Simulation summary

## thermal atomic layer deposition of CoSi$_{2}$ from CoCl$_{2}$ followed by SiH$_{2}$Cl$_{2}$ on the mixed Co/Si-terminated CoSi$_{2}$(110) surface, doses: 10 Pa for 2 s then 100 Pa for 10 s, with 5 s purges
a mean-field microkinetic model on rev-vdW-DF2 (worse than guessing on published processes) results
remark: this model missed its lab check; growth may be false or begin too cold, as the functionals may put it too far downhill; growth from the precursor alone may be false; some by-products' volatility is assumed; saturation is unsure, as dense layers rebuild the surface; self-limited growth; the amount may depend on the film's assumed reach; growth that counts as self-limited may still rise with the dose
net number of Co atoms deposited per unit area per cycle at 300 °C: 29 atoms/nm²
net number of Si atoms deposited per unit area per cycle at 300 °C: 43 atoms/nm²

## thermal ALD of Co on Co(0001) from Co(CH2CHCH2)(CO)3, then O2, then CH3OH, doses: 10 Pa for 2 s then 100 Pa for 10 s then 100 Pa for 10 s, with 5 s purges
a mean-field microkinetic model on optB88-vdW//rev-vdW-DF2 (worse than guessing on published processes) results
remark: this model missed its lab check; the model has no sink for the precursor's carbon, so any that stays limits growth; saturation is unsure, as dense layers rebuild the surface; self-limited growth
net number of Co atoms deposited per unit area per cycle at 100 °C: 2.4 atoms/nm²
net number of Co atoms deposited per unit area per cycle at 200 °C: 6.8 atoms/nm²
net number of Co atoms deposited per unit area per cycle at 300 °C: 5.4 atoms/nm²
net number of Co atoms deposited per unit area per cycle at 400 °C: 3.9 atoms/nm²